DFT results

TiF$_{2}$ (space group Fm$\bar{3}$m) / LDA / net magnetization: 0.67 μB per atom
TiMo7 (space group P2/m) / PBE / computed bandgap: 0.00 eV
CaZrIr6Si4 (space group P6/mmm) / PET-OMAD-S (machine-learned potential) / V/N: 15.7 Å^3/atom
PtS (space group P42/mmc) / MACE-MPA-0 (machine-learned potential) (remark: without LO-TO splitting) / highest-frequency Γ mode without LO–TO splitting: 393 cm^-1
Co$_{3}$IrRu$_{3}$ (space group P3m1), uniaxial strain ∥ [0001]: -3%, transverse dimensions constant / PBE / DOS near E$_{F}$ (about ±0.4 eV): 1.096 states/eV per atom / spin polarization P close to the Fermi level: -12.85 % / largest local spin magnetic moment μ$_{spin}$: 1.678 μ_B / stress along the uniaxial loading direction (positive for tension): -15.26 GPa
ReSSe (space group R3m) / rev-vdW-DF2 / elastic modulus C$_{13}$: 32.27 GPa / elastic modulus C$_{33}$: 53.47 GPa / elastic modulus C$_{44}$: 12.82 GPa
ZrSnS4 (space group P2/m), -2% uniaxial strain along [001] / PBE+D3(BJ) / lowest zone-center optical phonon frequency (negative if imaginary): 42.29 cm^-1
AuIrGe$_{2}$ (space group Pmn2$_{1}$) / PET-OMAD-S (machine-learned potential) / lowest zone-center optical phonon frequency (negative if imaginary): 48.44 cm^-1